Calculated properties

formula; symmetry; theory; result
Bi2Br13Mn2Tl3; P1; DFT (r2SCAN); "largest atomic moment 4.47 μB; magnetisation 0.00 T; lead of parallel spins over the best other order -1 meV per magnetic atom"
Br6PbSn2; C2/m; hybrid DFT (HSE06); calculated band gap 2.94 eV
As2Mn2Na; P-3m1; DFT (r2SCAN); "largest atomic moment 3.82 μB; magnetisation 0.00 T; size of the spin polarisation at Fermi level 0.0 %; lead of parallel spins over the best other order -168 meV per magnetic atom"
PtRh2Ru; I-4m2; DFT (r2SCAN); formation energy 0.01 eV per atom
BC3Hf2Nb2; P4/mmm; DFT (r2SCAN); calculated band gap 0.00 eV
Na3S4Ta; P-43m; G0W0 with the Bethe-Salpeter equation (from r2SCAN); "energy of the lowest direct exciton by G0W0 and the Bethe-Salpeter equation 3.40 eV; calculated binding energy of the exciton that the optical gap counts 2.67 eV"
chalcopyrite CuGaSe2; I-42d; r2SCAN with spin-orbit coupling; "split-off energy of the valence edge in r2SCAN 0.141 eV; spin splitting at the valence edge in r2SCAN 3 meV; Rashba coefficient of the valence edge in r2SCAN 0.15 eV Å; share of the valence edge's spins on one axis in r2SCAN 50 %; overall share of the valence edge's spins on one axis in r2SCAN 50 %"
Ba2MoNbO6; Fm-3m; hybrid DFT (HSE06); "largest atomic moment 1.55 μB; magnetisation 0.00 T; lead of parallel spins over the best other order -108 meV per magnetic atom"
LaAl2Si2; P-3m1; DFT (r2SCAN); "shear modulus 44 GPa; Young's modulus 110 GPa"
ClF3; P-1; r2SCAN+rVV10; calculated band gap 3.09 eV
Al4Os3Si; P4/mmm; DFT (r2SCAN); bulk modulus 226 GPa
ScFe6Be6; Immm; DFT (r2SCAN); "density 5.03 g/cm³; energy above competing phases 280 meV/atom; cohesive energy 4.14 eV/atom; states at Fermi level 0.62 per eV per atom"